Calculated properties

Task: estimate the rev-vdW-DF2//r2SCAN+rVV10 result for the reaction Al(OCH3)2* + F* + Si(CH3)3(OCH3)(g) → Al(OCH3)3* + SiF(CH3)3(g) at a top Al atom (originally bonded to 3 F and 3 O) on fluorinated α-Al₂O₃(0001) with 10.2 F/nm² (rebuilt surface, 1.37 nm² simulation cell) (remark: not checked against measurements; the starting site has a lower form; the surface has many rebuilt forms, and lower ones may exist).
Answer: ΔE_uptake of the ligand -0.43 eV

Task: estimate the RPBE//rev-vdW-DF2 result for the reaction MoCl4* → MoCl3* + Cl* on Mo(110) precovered with 6.2 O per nm² (1.12 nm² cell) (remark: the layer rearranges into a higher form than its reference, and a lower one may exist; it may split as it lands).
Answer: Ea from the adsorbed reactant 0.48 eV

Task: estimate the r²SCAN result for Ge on Si's site next to interstitial H in β-Si3N4 (P63/m) (charge +1, C1 symmetry, atom: the defect's H, with 1 N as neighbours).
Answer: maximum eigenvalue of the atom's 3×3 on-site Hessian block (all other atoms frozen) 21.2 eV/Å², on-site IFC (intermediate axis, other atoms fixed) 6.95 eV/Å², lowest eigenvalue of the single-atom Hessian (all other atoms frozen) 6.73 eV/Å² and harmonic zero-point energy difference (H minus D) 91 meV

Q: What does PBEsol ΔSCF on r2SCAN+rVV10 geometries give for a C atom (in C6H15O3Si; bonded to 3 H and C; one of 3 alike) of the adsorbed product of the step O-H* + Si(OEt)4 → O-Si(OEt)3* + EtOH on hydroxylated monoclinic HfO2(-111), with 2.3 terminal OH and 2.3 bridging OH per nm² (coverage 0.76 per nm²) (remark: not checked against measurements; the product may have lower forms)?
A: The core-level C 1s binding-energy shift (relative to C bonded to 3 H and C in gaseous Si(OEt)4) is -0.77 eV.

Q: What does GGA-PBEsol give for Mo_2 supported on the 0.25 ML (2×2) phase of hcp-bound O on Ru(0001) (most favorable adsorption geometry found, cluster unreacted with the surface) (remark: the same calculation in r2SCAN+rVV10 missed its lab check; rests on an intact structure that is metastable against reacting with the surface)?
A: The per-atom dissociation energy of the supported cluster into isolated adatoms is 0.48 eV, the ΔE for detaching one adatom to infinite separation on the surface is 0.95 eV, the energy per atom relative to the bulk metal is 1.86 eV and the cohesive energy per atom of the adsorbed cluster, including its bonding to the surface, vs. free atoms (positive = bound) is 5.26 eV.

Task: estimate the ωB97M-V//r2SCAN+rVV10 result for the reaction SiCl2(g) + H* → SiHCl2* (insertion in a surface bond) at a surface Si atom on biaxially strained H-covered Si(001)-(2×1), ε = +1.5% (surface cell area 2.44 nm²) (remark: not checked against measurements).
Answer: adsorption energy of the reactant before it reacts (negative values mean binding) -0.60 eV and energy of the product relative to the separated reactants -1.85 eV

Task: estimate the transition-state theory on optB88-vdW//r2SCAN+rVV10 result for bis(cyclopentadienyl)dimethylhafnium adsorbed on bare copper(111) (0.88 nm² surface unit cell) (remark: not checked against measurements).
Answer: Arrhenius Ea for molecular desorption at 250 °C 0.79 eV, base-10 logarithm of the rate constant for desorption of the intact molecule in s⁻¹ at 150 °C 7.8, base-10 logarithm of the rate constant for desorption of the intact molecule in s⁻¹ at 250 °C 9.7, base-10 logarithm of the rate constant for desorption of the intact molecule in s⁻¹ at 350 °C 10.9 and base-10 logarithm of the rate constant for desorption of the intact molecule in s⁻¹ at 450 °C 11.7

Task: estimate the LAK + Boltzmann transport with a constant mean free path result for CaIr₃Si₇ (#167) (r2SCAN-relaxed structure) (remark: not checked against measurements).
Answer: Δρ⊥/ρ0 (orbital, averaged over three axes, Bλ = 100 T·nm) 2.2 %, Δρ⊥/ρ0 (orbital, averaged over three axes, Bλ = 1000 T·nm) 48 %, relative resistivity change from orbital motion in a longitudinal magnetic field, averaged over three axes at Bℓ = 100 T nm 1.0 % and relative resistivity change from orbital motion in a longitudinal magnetic field, averaged over three axes at Bℓ = 1000 T nm 21 %

Q: What does r2SCAN+rVV10 give for a top Zn atom (originally bonded to 4 F and 1 O) carrying 1 C2H5 (the surface has 1 F fewer) on fluorinated wurtzite ZnO(101̄0) with 11.9 F/nm² (surface unit cell of 1.34 nm²) (remark: the surface is metastable, as it has a lower form)?
A: The Bader charge q of the zinc atom is 1.14 e, the sum of the Bader charges of the ligands is -0.31 e, the outward displacement of the Zn atom is 0.27 Å, the minimum Zn-surface bond length is 1.96 Å and the number of remaining Zn–surface bonds is 2.

Q: What does HSE06 ΔSCF on r2SCAN geometries give for a Zn atom (neighbours O at 1.87, 1.90 and 1.92 Å; nearest metal Ga at 3.15 Å; 2.96 Å from the defect) at an O vacancy (charge +2; the missing O was bonded to 1 In and 2 Zn; nearest metals Zn at 2.2 Å, In at 2.4 Å, Zn at 3.0 Å, Ga at 3.1 Å and Ga at 3.2 Å) in amorphous InGaZnO4 of low density (5.24 g/cm³) (remark: not checked against measurements; a learned potential made the glass; without the cell's charged background, about 0.2 eV higher per unit of positive charge)?
A: The zinc 2p core-level binding energy minus its mean value in the film without defects is 1.32 eV.

Task: estimate the r²SCAN result for Zr₅AlSb₃ (#193) (r2SCAN-relaxed structure).
Answer: specific Sharvin conductance, (0001) plane 0.254 ×10¹⁵ S/m², specific Sharvin conductance, (101̄0) plane 0.235 ×10¹⁵ S/m², specific Sharvin conductance, (112̄0) plane 0.233 ×10¹⁵ S/m² and specific Sharvin conductance, (101̄1) plane 0.253 ×10¹⁵ S/m²

Task: estimate the optB88-vdW on rev-vdW-DF2 geometries result for an ordered monolayer of the thiol C4H10S (R-SH → RS* + ½ H2, R = butyl) on (111) face of bare nickel (remark: this kind of calculation missed its lab check).
Answer: surface density that minimises the energy per adsorbed molecule (3.85, 4.81 and 5.5 compared) 4.81 molecules/nm²

Q: What does B3LYP-D4/C-PCM give for the second TS in the Si-O bond-breaking reaction of the SiO₂ model cluster SiF₃-OSiH₃ with NH₂O⁻(aq) (3 further explicit waters, etchant at 1 mol/L, associative path; at this point: Si-O forms and H transfer)?
A: The interatomic distance r(Si-O) for the bond to the departing group is 1.647 Å, the imag. freq. (abs. value) is 119 cm^-1, the interatomic distance r(Si-O) for the developing bond is 2.734 Å and the ∠(forming bond, bond to LG) is 173 °.

Task: estimate the GGA-PBEsol result for Cu at the Σ11 (113) symmetric tilt boundary about [11̄0] in fcc Rh (solute coverage 1.19 atoms/nm²) (remark: the same calculation in r2SCAN missed its lab check).
Answer: lowest segregation energy E_seg,min with respect to the most stable solute site in bulk Rh (negative if bound) -0.15 eV

Q: What does r²SCAN give for an O atom (bonded to 1 Ga and 2 Zn; 2.78 Å from the defect) at an O vacancy holding one H (charge +1; as H on metal; the missing O was bonded to 3 Ga; nearest metals Ga at 1.7 Å, Ga at 2.0 Å, Ga at 2.2 Å, Ga at 3.5 Å and Ga at 3.5 Å) in amorphous In-Ga-Zn oxide (In:Ga:Zn = 1:3:2) (remark: such values missed their lab check; a learned potential made the glass)?
A: The ¹⁷O quadrupole coupling C_Q (eQV_zz/h) is 5.82 MHz and the quadrupolar asymmetry is 0.62.

Task: estimate the r2SCAN+rVV10 result for polar orthorhombic (Pca21) ZrO2 with Gd on 6.25% of the cation sites and compensating vacancies on 1.56% of the O sites ((111) film at 0% biaxial strain, one quasi-random Zr30Gd2O63 cell, single domain, axis 1 the long one and 3 along the polarization as counted from fluorite) (remark: not checked against measurements).
Answer: d33,f along the film normal -1.12 pm/V